Simulation summary

Task: estimate the transition-state theory on ωB97M-V//r²SCAN+rVV10 result for the reaction O-H* + HfCp(NMe2)3 → O-Hf(C5H5)(NMe2)2* + HNMe2 (HfCp(NMe2)3 = (cyclopentadienyl)tris(dimethylamido)hafnium) at a full inhibitor layer of butyltrihydroxysilane (bound by Si(nBu)(OH)3 + OH* → SiC4H11O3* + H2O; 4.2 per nm²) on a-HfO₂ with a surface OH coverage of 6.7 per nm² (supercell area 1.19 nm², p_gas = 10 Pa) (remark: not checked against measurements; from a constrained structure, not a true saddle; one patch of a glass that a learned potential made; the reference layer relaxed to a lower form; with estimated vibrations).
Answer: common logarithm of the forward reaction rate coefficient (per second, from the adsorbed state) at 250 °C -62.6

Task: estimate the transition-state theory on optB88-vdW//r²SCAN+rVV10 result for the reaction [C6H13S]* + MoCl5 → Cl* + [C6H13S]MoCl4 at a full inhibitor layer of hexanethiol (bound by HexSH → C6H13S* + ½ H2; 6.1 per nm²), less one molecule per cell, on bare W(110) (1.48 nm² cell, gas at 10 Pa) (remark: not checked against measurements; each molecule is taken to wait as the bound ion; from a constrained structure, not a true saddle; the adsorbed precursor is ionized, so this holds only at about one per cell; the reference layer relaxed to a lower form; the top may be a constrained point on the way into the layer; with estimated vibrations).
Answer: common logarithm of the forward reaction rate coefficient (per second, from the adsorbed state) at 400 °C 1.5